Q: What does HSE06 hybrid DFT give for the (110) facet of ZnCdS2 [Pmc21, No. 26] (10.2 Å film)?
A: The surface energy is 0.4 J/m^2.

Task: estimate the HSE06 hybrid DFT result for a neutral V_{Se} center (next to 2 Hg and 2 Zn) in ZnHgSeTe [P1, No. 1] (32-atom cell, from the pure elements) (remark: doubtful: it includes the strain energy of another functional's geometry).
Answer: defect formation energy 2.3 eV